Calculated properties

low-cristobalite SiO2(101) (single-silanol coverage: 4.9 nm⁻²), band of the antisymmetric deformation of CH3 bonded to Ga (4 modes per cell) at the reacting site after the step O-SiMe3* + GaMe3 → O-GaMe2* + SiMe4 (earlier: SiMe3(NMe2) binds at O-H and loses NMe2 as HNMe2), 1.6 nm² cell
functional: r²SCAN+rVV10
remark: not checked against measurements; the product may have lower forms
infrared intensity (per cell, field normal to the surface): 3.8 km/mol